First-principles data

N2 Si1 Zn1 (P3m1), uniaxial strain ∥ [0001]: -1% by HSE06@PBE => calculated minimum direct band gap 2.259 eV